DFT results

Q: What does a calculation of effective masses (r2SCAN on HSE06's structure, without spin-orbit coupling) give for ThSn2O4 (I4/mmm)?
A: The effective hole mass m$_{h}$* along the direction of smallest mass is 0.45 m_e, the largest principal effective mass of holes is 1.35 m_e, the energy separation between the highest and second-highest valence bands at the VBM k-point is 2.20 eV, the smallest splitting between the lowest and next conduction bands near the conduction band minimum is 2.76 eV and the minimum splitting between the top two valence bands near the VBM is 1.85 eV.

Task: estimate the a calculation of effective masses (r2SCAN on HSE06's structure, without spin-orbit coupling) result for monoclinic GaAlO3 (C2/m).
Answer: effective hole mass m$_{h}$* along the direction of smallest mass 2.20 m_e, largest principal effective mass of holes 6.74 m_e, energy separation between the highest and second-highest valence bands at the VBM k-point 0.68 eV, smallest splitting between the lowest and next conduction bands near the conduction band minimum 2.22 eV and minimum splitting between the top two valence bands near the VBM 0.32 eV

Task: estimate the a calculation of effective masses (r2SCAN on HSE06's structure, without spin-orbit coupling) result for Mg$_{2}$Sn(CN$_{2}$)N$_{2}$ (I$\bar{4}$m2, #119).
Answer: effective hole mass m$_{h}$* along the direction of smallest mass 1.59 m_e, largest principal effective mass of holes 2.60 m_e, energy separation between the highest and second-highest valence bands at the VBM k-point 0.00 eV, smallest r2SCAN-calculated vertical energy difference between the electron band and the next band near the CB edge 1.19 eV and minimum splitting between the top two valence bands near the VBM 0.00 eV

Q: What does a calculation of effective masses (r2SCAN on HSE06's structure, without spin-orbit coupling) give for Li$_{4}$MgP$_{2}$ (R3m, #160)?
A: The effective hole mass m$_{h}$* along the direction of smallest mass is 0.52 m_e, the largest principal effective mass of holes is 1.84 m_e, the energy separation between the highest and second-highest valence bands at the VBM k-point is 0.00 eV, the smallest splitting between the lowest and next conduction bands near the conduction band minimum is 1.71 eV and the minimum splitting between the top two valence bands near the VBM is 0.00 eV.